Calculations on Ga2GeTe (space group No. 122) with HSE06 with spin-orbit coupling where it matters, at 300 K yield a m*_DOS,h (HSE06) of 0.30 mₑ.
With HSE06 with spin-orbit coupling where it matters, at 300 K, we obtain for Ag3PTe4 (space group No. 31) a m*_DOS,h (HSE06) of 0.33 mₑ.
Calculations on ZnGa2GeN4 (space group I-42m) with HSE06 with spin-orbit coupling where it matters, at 300 K yield a m*_DOS,h (HSE06) of 1.27 mₑ.
Calculations on InGaN2 (space group No. 26) with HSE06 with spin-orbit coupling where it matters, at 300 K yield a m*_DOS,h (HSE06) of 1.17 mₑ.
Calculations on thallium gallium telluride (space group No. 140) with HSE06 with spin-orbit coupling where it matters, at 300 K yield a m*_DOS,h (HSE06) of 0.92 mₑ.
Calculations on MgIn2Te4 (space group I-4) with HSE06 with spin-orbit coupling where it matters, at 300 K yield a m*_DOS,h (HSE06) of 0.67 mₑ.
With HSE06 with spin-orbit coupling where it matters, at 300 K, we obtain for AlGeTe3 (space group R-3) (carriers: holes) a m*_DOS,h (HSE06) of 0.85 mₑ.
With HSE06 with spin-orbit coupling where it matters, at 300 K, we obtain for AlSiTe (space group No. 166) a m*_DOS,h (HSE06) of 0.91 mₑ.